Crystal & Space group & Case & Functional & Remark & Result & observed \\
\hline
FeIn2Se6Si & C2, #5 & - & r2SCAN+rVV10 & - & formation energy per atom -0.54 eV per atom & - \\
Fe2GaNd6 & Immm, #71 & - & DFT (r2SCAN) & 4f moments left out & net spin moment 0.00 μ_B/atom & - \\
tetragonal spinel copper(II) chromite & - & - & r2SCAN+U & - & formation energy per atom -1.92 eV per atom & formation enthalpy = -1293.3 kJ/mol (tetragonal, 298 K) \\
MnO & I-4m2 & transition: Néel & HSE06 fit to orders, Monte Carlo & from a model that lacks a coupling along its rows & Néel temperature T_N from a fit to HSE06 energies of magnetic orderings 230 K & MnO (Fm-3m): Néel temperature = 120 K (neutron diffraction) \\
CuN3Si2(010) surface & Imm2, #44 & - & DFT (r2SCAN) & - & E_surf 1.99 J m-2 & - \\
Sc2O3 (scandium(III) oxide) & R-3c, #167 & (01-12) surface & DFT (r2SCAN) & - & IP 5.59 eV & - \\
As3InPd3 & Cmc2_1, #36 & - & r2SCAN+rVV10 & - & formation energy per atom -0.37 eV per atom & - \\
phi-Al10Mn3 & - & - & DFT (r2SCAN) & - & G 70 GPa; E 171 GPa & - \\
BiCdGaSe & P6_3mc, #186 & - & r2SCAN+D4 & - & G 20 GPa; E 53 GPa & - \\
BiAuO2 & P21/m & - & DFT (r2SCAN) & - & G 21 GPa; E 57 GPa & - \\
LaCu2Au4 & P21/c & - & DFT (r2SCAN) & - & mean atomic volume 18.4 Å³ per atom & - \\
As4Ge2MgZn & I-4, #82 & - & r2SCAN+rVV10 & - & net spin moment 0.00 μ_B/atom & - \\